Simulation summary

| Formula | System | Theory | Remark | Result |
|---|---|---|---|---|
| a free-standing (100) film of 6 cation layers cut from α-PbO2-type (Pbcn) TiO2 | indexed on a 4.5 × 5.5 × 4.9 Å cell, with 1 HF taken up on each face per 27 Å² cell | r2SCAN+rVV10 | not checked against measurements; sensitive to the arrangement of H | absolute vacuum-level difference between the two surfaces 0.01 eV; ΔIP vs. bare film (bulk VBM reference, mean of both surfaces) 0.14 eV |
| free-standing Hf0.5Zr0.5O2 slab (parent phase: non-polar orthorhombic Pbcn, orientation: (111), cation layers: 5) | indexed using lattice parameters 4.9, 5.7 and 5.2 Å, alternating planes of hafnium and zirconium, uptake of 2 H2O per 48 Å² cell on each face | r2SCAN+rVV10 | not checked against measurements; it may have no barrier to the lower form; sensitive to the arrangement of H; only metastable | absolute vacuum-level difference between the two surfaces 0.17 eV |